Hf migration along the hcp Ru (11-21)[1-100] symmetric tilt GB | DFT-r2SCAN (remark: this method missed its lab check) | Hf–V pair migration energy along [1-100] (Ru sites) 1.88 eV | Hf–V pair migration energy along [11-2-6] (Ru sites) 1.88 eV